formula & space group & theory & result \\
\hline
orthorhombic La4O4SeS2 & Amm2, No. 38 & DFT (r2SCAN) & powder d_eff 6.93 pm/V; maximum SHG coefficient d for parallel pump and harmonic polarizations 12.3 pm/V; Miller's delta 0.070 pm/V \\
tetragonal Al2SiSe & I-42d, No. 122 & DFT (r2SCAN) & powder d_eff 35.5 pm/V; maximum SHG coefficient d for parallel pump and harmonic polarizations 48.5 pm/V; Miller's delta 0.071 pm/V \\
Ba4SbAsO & I4mm & DFT (r2SCAN) & powder d_eff 19.6 pm/V; maximum SHG coefficient d for parallel pump and harmonic polarizations 38.0 pm/V; Miller's delta 0.065 pm/V \\
ordered inverse spinel magnesium orthostannate & P4122, No. 91 & DFT (r2SCAN) & powder d_eff 0.00 pm/V; maximum SHG coefficient d for parallel pump and harmonic polarizations 0.00 pm/V \\
tetragonal Sb2O(SO4)2 & P41212, No. 92 & DFT (r2SCAN) & powder d_eff 0.00 pm/V; maximum SHG coefficient d for parallel pump and harmonic polarizations 0.00 pm/V \\
orthorhombic ordered Hg0.25Zn0.75S & Pmn21, No. 31 & DFT (r2SCAN) & powder d_eff 11.0 pm/V; maximum SHG coefficient d for parallel pump and harmonic polarizations 21.8 pm/V; Miller's delta 0.087 pm/V \\
tetragonal CuInGeS4 & I-4, No. 82 & DFT (r2SCAN) & powder d_eff 38.7 pm/V; maximum SHG coefficient d for parallel pump and harmonic polarizations 52.9 pm/V; Miller's delta 0.213 pm/V \\
monoclinic GeAsP & P21, No. 4 & DFT (r2SCAN) & powder d_eff 40.8 pm/V; maximum SHG coefficient d for parallel pump and harmonic polarizations 68.2 pm/V; Miller's delta 0.030 pm/V \\
orthorhombic ScInTe3 & Cmc21, No. 36 & DFT (r2SCAN) & powder d_eff 50.1 pm/V; maximum SHG coefficient d for parallel pump and harmonic polarizations 73.5 pm/V; Miller's delta 0.077 pm/V \\
tetragonal MgGa2Te4 & I-42m, No. 121 & DFT (r2SCAN) & powder d_eff 56.8 pm/V; maximum SHG coefficient d for parallel pump and harmonic polarizations 77.7 pm/V; Miller's delta 0.163 pm/V \\
tetragonal cuprous aluminum tetrachloride & P-42c, No. 112 & DFT (r2SCAN) & powder d_eff 0.90 pm/V; maximum SHG coefficient d for parallel pump and harmonic polarizations 1.23 pm/V; Miller's delta 0.129 pm/V \\
hexagonal germanium diiodide & P63mc, No. 186 & DFT (r2SCAN) & powder d_eff 3.27 pm/V; maximum SHG coefficient d for parallel pump and harmonic polarizations 4.81 pm/V; Miller's delta 0.013 pm/V \\